Computed values

HSE06 hybrid DFT predicts that Ga$_2$AlB$_2$As$_5$ (space group No. 8) (Cm-ordered, unlike-pair fraction 50%) has a calculated energy gap of 1.21 eV. r2SCAN meta-GGA gives Sc$_6$Se$_5$ (space group No. 12) an average volume per atom of 21.3 Å³/atom. r2SCAN meta-GGA gives PtAu5 (space group P-62m) an average volume per atom of 17.2 Å³/atom. N12 predicts that ZnSc$_2$GeN$_4$ (space group No. 121) has a hole eff. mass (directional harmonic avg.) of 2.792 mₑ, a polycrystalline shear modulus in the Voigt-Reuss-Hill approximation of 54.22 GPa, an E$_{Hill}$ of 145.8 GPa, an elastic stiffness constant C$_{11}$ of 196.2 GPa and an elastic stiffness constant C$_{12}$ of 138.9 GPa.